Computed values

* hexagonal zirconium monoxide, under an applied pressure of 10 GPa: hybrid DFT (HSE06) computed energy band gap 0.0 eV
* rhombohedral Ga7N6Sb (R3m, rhombohedral): DFT (r2SCAN) computed energy band gap 0.0 eV
* monoclinic Hf5Ir (C2/m, monoclinic): hybrid DFT (HSE06) computed energy band gap 0.0 eV
* hexagonal TlIrS2 (P6_3/mmc, hexagonal): hybrid DFT (HSE06) computed energy band gap 0.5 eV
* monoclinic W3ReO12 (Cm, monoclinic): DFT (LDA) computed energy band gap 0.0 eV
* trigonal Sr3Mg2Li2As4 (P-3m1, trigonal): hybrid DFT (HSE06) computed energy band gap 1.7 eV
* Zn2CdHg4STe6 (Cm): hybrid DFT (HSE06) computed energy band gap 0.6 eV
* trigonal ordered InGaS0.5Se2.5 (P-3m1, trigonal): r²SCAN+D3(BJ) computed energy band gap 0.0 eV
* AgAuSnO2 (C2/c): B1WC computed energy band gap 1.5 eV
* trigonal ordered Ga0.875Al0.125Te0.375Se0.625 (P3m1, trigonal), under an applied pressure of 2 GPa: HSE06+D3 computed energy band gap 1.1 eV
* cubic Cs2NaRuC6N6 (Fm-3m, cubic): PBEsol+DMFT computed energy band gap 0.4 eV
* CrPt2Cd (P4/mmm), on the lattice of CrPt2Ag: hybrid DFT (HSE06) computed energy band gap 0.0 eV
* Pb2Zn2SSe3 (R3m), on the lattice of Pb2Cd2SSe3: hybrid DFT (HSE06) computed energy band gap 1.4 eV
* Pb2CaB6O12 (R-3): mBEEF computed energy band gap 4.9 eV
* rhombohedral Au2TeBr6 (R-3, rhombohedral): HSE06+D3(BJ) computed energy band gap 2.2 eV
* tetragonal CaTeSe2 (P4mm, tetragonal), in the unit cell of BaTeSe2: hybrid DFT (HSE06) computed energy band gap 0.0 eV
* orthorhombic MoRh2Co (Cmcm, orthorhombic): DFT (r2SCAN) computed energy band gap 0.0 eV
* NiAuCuIn (F-43m): r²SCAN-L computed energy band gap 0.0 eV
* orthorhombic TaWMo4CuIr (Pmm2, orthorhombic), biaxially strained by +2% in the (010) plane: hybrid DFT (HSE06) computed energy band gap 0.0 eV
* HfZr2PtAu2Al3 (Amm2), -1.5% biaxial strain in the (001) plane: DFT (LDA) computed energy band gap 0.0 eV
* cubic CsNa2P (Fm-3m, cubic): hybrid DFT (HSE06) computed energy band gap 1.6 eV
* monoclinic HfS2Br2 (C2/m, monoclinic), biaxially strained by +1.5% in the (001) plane: HSE06+D3 computed energy band gap 2.6 eV
* beta-UCdO4, uniaxial strain ε = +2.4% along [001]: SCAN computed energy band gap 2.3 eV
* orthorhombic CdPbO2 (Pmm2, orthorhombic), under an applied pressure of 8 GPa: HISS computed energy band gap 2.1 eV